Calculations on N/F anion-site codoped P21/c monoclinic Hf0.5Zr0.5O2 at 3.12% and 3.12% of anion sites respectively (stress-free, one quasi-random Hf16Zr16O60N2F2 cell) with r2SCAN+rVV10 yield an ECN(N) of 4.0, a d_mean(N), bond length of 2.138 angstrom, an ECN(F) of 2.9 and a d_mean(F), bond length of 2.212 angstrom. Calculations on wurtzite GaN co-doped with Mg (12.5% of cation sites) and Sn (12.5% of cation sites) (stress-free, one quasi-random Ga36Mg6Sn6N48 cell) with r2SCAN+rVV10 yield an ECN(N) of 3.9 and a d_mean(N), bond length of 1.973 angstrom. With r2SCAN+rVV10, we obtain for (In, La) co-doped layered hexagonal AlN with 8.33% In and 8.33% La on the cation sites, layers held flat (stress-free, one quasi-random Al40In4La4N48 cell) an ECN(N) of 3.8 and a d_mean(N), bond length of 1.958 angstrom. With r2SCAN+rVV10, we obtain for (Ca, Sn) co-doped layered hexagonal GaN with 8.33% Ca and 8.33% Sn on the cation sites, layers held flat (stress-free, one quasi-random Ga40Ca4Sn4N48 cell) an ECN(N) of 3.6 and a d_mean(N), bond length of 1.986 angstrom. With r2SCAN+rVV10, we obtain for (Sr, Hf) co-doped layered hexagonal GaN with 4.17% Sr and 4.17% Hf on the cation sites, layers held flat (stress-free, one quasi-random Ga44Sr2Hf2N48 cell) an ECN(N) of 3.5 and a d_mean(N), bond length of 1.957 angstrom.